| Compound | Space group | Case | Theory | Remark | Substitution energy [eV] |
|---|---|---|---|---|---|
| cubic MgIrPtZn | F4̄3m, cubic | Ag_Pt, 1 in 8 | DFT-r2SCAN | - | 1.23 |
| tetragonal Li₂CrF₆ | P4₂/mnm, tetragonal | Zn_Li, 1 in 8 | DFT-r2SCAN | doubtful | 0.40 |
| tetragonal HfTa₃C₄ | I4/mmm, tetragonal | Nb_Ta (site 1 of 2), 1 in 12 | DFT (LDA) | doubtful: it includes the strain energy of another functional's geometry | 0.08 |
| SnSi4C3Ge2 | P3m1 | N substituting for C (next to 1 Si), 1 in 9 | DFT (LDA) | doubtful: it includes the strain energy of another functional's geometry | -0.94 |
| 4H-silicon carbide | - | Zn_Si (site 2 of 2), 1 in 16 | SevenNet-0 (machine-learned potential) | - | 3.74 |
| orthorhombic RuIrO₄ | Cmmm, orthorhombic | N_O (next to 2 Ir and 1 Ru), 1 in 16 | r2SCAN+D3(BJ)-ATM | - | 2.16 |
| T′-lanthanum cuprate | - | H_O (6-fold site), 1 in 20 | DFT-HSE06 | - | 1.55 |
| 2H-TaSe2 | P63/mmc | Sb substituting for Ta, 1 in 8 | HSE06+D3(BJ) | - | 3.63 |
| cubic Ag₃SO₄F | P4̄3m, cubic | Na_Ag, 1 in 12 | MACE-MPA-0 (machine-learned potential) | - | -3.38 |
| Fe4Pt | I4/m | Co substituting for Pt, 1 in 5 | DFT-PBEsol | - | 0.30 |
| L10 MnPd | P4/mmm, tetragonal | Pb_Mn, 1 in 16 | r2SCAN+rVV10 | doubtful: it includes the strain energy of another functional's geometry | 0.80 |
| trirutile MgBi₂O₆ | - | Ni_Bi, 1 in 8 | r2SCAN+rVV10 | - | 3.11 |